First-principles data

[r2SCAN meta-GGA] ZrV17B36 (P6/mmm), (11-21) surface: surface energy γ = 2.7 J m-2
[r2SCAN meta-GGA] Au2Ti5N4 (gold titanium nitride) (R-3m), (0001) facet: surface energy γ = 1.0 J m-2
[r2SCAN meta-GGA] NiAs-type BaO (P63/mmc), (10-12) surface (remark: perhaps lowered by a distortion): surface energy γ = 0.6 J m-2
[r2SCAN+rVV10] Mo3ZrTe6I2 (P63/mmc), (0001) facet: surface energy γ = 0.2 J m-2
[r2SCAN+rVV10] Ba2AuI3 (barium gold iodide) (P21/m), (001) facet: surface energy γ = 0.3 J m-2
[r2SCAN meta-GGA] YLa3Si4O13 (P-1), (010) facet (remark: perhaps lowered by a distortion): surface energy γ = 0.9 J m-2
[r2SCAN meta-GGA] W3PtC2 (tungsten platinum carbide) (P-6m2), (10-11) facet: surface energy γ = 3.2 J m-2
[r2SCAN+rVV10] Pt2B (platinum boride) (Cmcm), (021) facet: surface energy γ = 1.7 J m-2
[r2SCAN meta-GGA] Rh3PtGe4 (Pm), (101) surface: surface energy γ = 1.6 J m-2
[r2SCAN meta-GGA] Fe-Cu-Al compound FeCuAl2 (Fm-3m), (331) facet: surface energy γ = 1.8 J m-2
[r2SCAN+rVV10] ordered NaSn0.5Ge0.5P (Pmn21), (001) facet (remark: may be polar): surface energy γ = 0.8 J m-2
[r2SCAN+rVV10] ordered NaSn0.75Ge0.25P (R3m), (0001) facet (remark: may be polar): surface energy γ = 0.8 J m-2
[r2SCAN meta-GGA] Tm2Rh3Ge (thulium rhodium germanide) (R-3m), (01-15) facet: surface energy γ = 1.8 J m-2
[r2SCAN meta-GGA] Zr-Pt-In compound Zr5Pt2In4 (Pnnm), (301) facet: surface energy γ = 1.6 J m-2
[r2SCAN meta-GGA] Sc3In(SH)4S4 (P3m1), (01-11) surface: surface energy γ = 0.3 J m-2
[r2SCAN+rVV10] SrCd2As6O18 (R-3m), (11-20) surface: surface energy γ = 1.2 J m-2